First-principles data

beta-Ga$_{2}$O$_{3}$ (100), 17.9-Å-thick slab | PBE0@PBE | ionization potential: 8.78 eV
SnSi5 [Imm2], (010) surface, 11.9 Å film, hydrogen-capped | WC | ionization potential: 4.20 eV
Li$_{3}$Bi (0001) [P6$_{3}$/mmc, #194], 8.5-Å-thick slab | DFT (PBE) | ionization potential: 3.01 eV [observed: Li3Bi (Fm-3m): ionisation energy = 3.6 eV (photoemissive threshold)]
ordered In$_{0.5}$Ga$_{0.5}$Se, two-dimensional crystal | PBE+D3(BJ) (remark: doubtful) | ionization potential: 6.04 eV
ordered Cd$_{0.5}$Zn$_{0.5}$Se (11$\bar{2}$0) [P3m1, #156], 4.2-Å-thick slab | PBE0@PBE | ionization potential: 7.06 eV
ordered Cd$_{0.5}$Zn$_{0.5}$S, (11$\bar{2}$0) surface slab, ≈8-Å-thick layer with the outermost S substituted by Te, indices in the ordered crystal's lattice basis | DFT (PBE) | ionization potential: 5.81 eV
In$_{2}$GaSb$_{2}$As (100) [Imm2, #44], 8.8-Å-thick slab | DFT (PBEsol) | ionization potential: 4.62 eV
AlBN$_{2}$ (11$\bar{2}$0) [R3m, #160], 7.2-Å-thick slab | HSE03 | ionization potential: 5.51 eV
Al$_{2}$O$_{3}$ (11$\bar{2}$0) [R3m, #160], 9.0-Å-thick slab | PBE+D3 | ionization potential: 6.68 eV
2H-MoTe2 [P63/mmc], sheet, 2 layers | rev-vdW-DF2 | ionization potential: 5.01 eV [observed: MoTe2 (P63/mmc): ionisation energy = 4.9 eV ((0001) face, photoemission)]
In2TeSe [R3m], sheet, 3 layers | optB86b-vdW (remark: doubtful) | ionization potential: 4.97 eV
4H-PbI$_{2}$, two-dimensional crystal, number of layers: 1 | r2SCAN+D3(BJ) | ionization potential: 6.65 eV